Calculated properties

| crystal | space group | method | remark | theoretical extent of occupied surface states into the band gap [eV] | theoretical band gap narrowing due to unoccupied surface states [eV] |
|---|---|---|---|---|---|
| Cu₂BeGeS₄ | I4̄ | a search for surface states (r²SCAN) | may differ on a face or cut of like energy; a learned potential puts a cut that couldn't be used 0.37 J/m² lower | 0.00 | 0.07 |